{"compound": "trifluoroacetylacetone (enol) adsorbed on bare CoSi2(111), ending in a Si-Co-Si trilayer", "system": "coverage 0.91 per nm², intact", "method": "rev-vdW-DF2", "remark": "distant slab atoms move, so it may depend on the cell's size", "shortest bond from adsorbate O to surface Si [Å]": 1.74}
{"compound": "SiCl2OC(CH3)(CHC(CH3)(O)) adsorbed on Si-terminated IrSi(011) (axes b < a < c)", "method": "rev-vdW-DF2", "remark": "some starts fell apart, so it may be short-lived", "shortest bond from adsorbate O to surface Si [Å]": 1.70, "shortest bond from adsorbate C to surface Si [Å]": 2.01, "shortest bond from adsorbate Si to surface Ir [Å]": 2.29, "shortest bond from adsorbate Si to surface Si [Å]": 2.90, "shortest bond from adsorbate Cl to surface Si [Å]": 2.29, "longest C-C bond length within the adsorbate [Å]": 1.52}
{"compound": "O2 adsorbed on the clean β-Si3N4(0001) surface", "system": "coverage 0.67 × 10¹⁴ cm⁻², molecular state", "method": "r²SCAN+rVV10", "remark": "the surface is metastable, as it has a lower form; at best metastable, as a reacted form is lower in r2SCAN+rVV10", "shortest bond from adsorbate O to surface Si [Å]": 1.69, "shortest bond from adsorbate O to surface N [Å]": 1.39, "largest change in O-O bond length on adsorption [Å]": 0.286}
{"compound": "PO adspecies on the Si termination of NbSi2(10-12)", "method": "rev-vdW-DF2", "remark": "some starts fell apart, so it may be short-lived", "shortest bond from adsorbate O to surface Si [Å]": 1.75, "shortest bond from adsorbate O to surface Nb [Å]": 2.25, "shortest bond from adsorbate P to surface Si [Å]": 2.27, "shortest bond from adsorbate P to surface Nb [Å]": 2.67, "O-P bond length within the adsorbate [Å]": 1.79}
{"compound": "single O atom adsorbed on an a-SiO2 slab bearing 4.1 OH per square nanometre", "system": "θ = 0.69 nm⁻²", "method": "r²SCAN+rVV10", "remark": "distant slab atoms move, so it may depend on the cell's size; one small patch, and a learned potential made the glass; the surface is metastable, as it has a lower form; a bond of the surface opens", "shortest bond from adsorbate O to surface Si [Å]": 1.68, "shortest bond from adsorbate O to surface O [Å]": 1.47}
{"compound": "CH3O on Co/Si-terminated CoSi(100)", "method": "rev-vdW-DF2", "shortest bond from adsorbate O to surface Si [Å]": 1.74, "shortest bond from adsorbate O to surface Co [Å]": 2.09, "longest C-H bond length within the adsorbate [Å]": 1.11, "C-O bond length within the adsorbate [Å]": 1.44}
{"compound": "SiH3OCH3 adsorbed on Si-terminated TaSi2(10-12)", "method": "rev-vdW-DF2", "shortest bond from adsorbate O to surface Si [Å]": 1.81, "shortest bond from adsorbate Si to surface Ta [Å]": 2.60, "shortest bond from adsorbate Si to surface Si [Å]": 2.80, "shortest bond from adsorbate H to surface Ta [Å]": 1.89, "C-H bond length within the adsorbate [Å]": 1.10, "C-O bond length within the adsorbate [Å]": 1.45}
{"compound": "SiI3OC(CH3)(CHC(CH3)(O)) adsorbed on Si-terminated MnP-type RhSi(011) (axes b < a < c)", "method": "rev-vdW-DF2", "remark": "a lower, chelated state may have been missed", "shortest bond from adsorbate O to surface Si [Å]": 1.71, "shortest bond from adsorbate C to surface Si [Å]": 1.96, "shortest bond from adsorbate I to surface Si [Å]": 2.93, "shortest bond from adsorbate I to surface Rh [Å]": 2.82, "longest C-C bond length within the adsorbate [Å]": 1.52, "longest C-O bond length within the adsorbate [Å]": 1.46}
{"compound": "dmap adsorbed on Ni-terminated δ-Ni2Si(100) (axes b < a < c)", "system": "dmap: 1-dimethylamino-2-propoxide", "method": "rev-vdW-DF2", "shortest bond from adsorbate O to surface Si [Å]": 1.78, "shortest bond from adsorbate O to surface Ni [Å]": 2.03, "shortest bond from adsorbate N to surface Ni [Å]": 2.06, "longest C-C bond length within the adsorbate [Å]": 1.54, "C-O bond length within the adsorbate [Å]": 1.46, "longest C-N bond length within the adsorbate [Å]": 1.50}
{"compound": "OSiO adsorbed on Si-terminated C54-TiSi2(111)", "method": "rev-vdW-DF2", "shortest bond from adsorbate O to surface Si [Å]": 1.70, "shortest bond from adsorbate O to surface Ti [Å]": 2.24, "shortest bond from adsorbate Si to surface Si [Å]": 2.54, "shortest bond from adsorbate Si to surface Ti [Å]": 2.88, "longest O-Si bond length within the adsorbate [Å]": 1.77}
{"compound": "SiMe3(OH) adsorbed on bare NiSi(010), in the setting Pnma, whose b is the shortest axis", "system": "coverage 0.89 × 10¹⁴ cm⁻², molecular state", "method": "r²SCAN+rVV10", "remark": "the thin slab distorts; the surface is metastable, as it has a lower form", "shortest bond from adsorbate O to surface Si [Å]": 1.81, "largest change in Si-O bond length on adsorption [Å]": 0.086, "largest change in O-H bond length on adsorption [Å]": 0.046, "largest change in Si-C bond length on adsorption [Å]": -0.019}
{"compound": "atomic O on Si-terminated PtSi(011) (axes b < a < c)", "method": "rev-vdW-DF2", "remark": "the surface itself rearranges", "shortest bond from adsorbate O to surface Si [Å]": 1.67}